DFT results

r2SCAN+rVV10 run on amorphous phase of GeSe, reaction Ge-Ge + H2O → Ge-OH + H-Ge of one molecule with one Ge-Ge bond, at one 2.59 Å bond picked for a low transition state and for a low product, with the attacked Ge bonded to 2 Se and 1 Ge, and the leaving Ge to 3 Se and 1 Ge at angles of 107°, 116° and 122° to the bond, in the product (remark: a learned potential made the glass) finished: distance of the leaving Ge from the Ge under attack = 4.99 angstrom, r(Ge_attacked–O_molecule) = 1.83 angstrom, O(molecule)–H(transferred) distance = 3.43 angstrom, interatomic distance between the departing Ge and the migrating H = 1.53 angstrom